Computed values

[GGA-PBEsol] cubic AgBa₂Sb [Fm3̄m, no. 225], (110) surface plane, 11.6 Å thick layer: ionization potential (IP) = 2.85 eV
[HSE06@PBE] double perovskite Ba₂LiO₆Re, (110) surface plane, 11.4 Å thick layer: calculated smallest valence-to-conduction band gap at the same k-point = 3.352 eV
[PW91] cubic CaF₂ [Fm3̄m, no. 225], neutral Ca vacancy, 24-site supercell: total spin magnetic moment of the cell = 2 Bohr magnetons, largest atomic spin magnetic moment = 0.177 Bohr magnetons
[GGA-PBE] rhombohedral HfTa [R3̄m, no. 166], (112̄0) surface plane, 6.1 Å thick layer: DOS within ~0.2 eV of E_F = 1.205 states/eV per atom
[vdW-DF-C09] trigonal Mo₂SSeTe₂ [P3m1, no. 156], Bi on the Mo site (next to 6 Te), substitution level 1/8 (remark: doubtful: it includes the strain energy of another functional's geometry): energy of substitution = 3.45 eV
[SevenNet-0 (machine-learned potential)] orthorhombic Hf₂N₄NbZr [Cmmm, no. 65], Cl on the N site (next to 4 Hf, 1 Nb and 1 Zr), substitution level 1/16: energy of substitution = 2.96 eV
[GGA-PBEsol] RbKTc2O8 [I-4]: polycrystalline shear wave velocity = 1.700 km/s, elastic Debye temperature θ_D = 216.8 K
[GGA-PBE] monoclinic Be₃MgO₄ [Cm, no. 8]: electron effective mass m* = 0.48 m0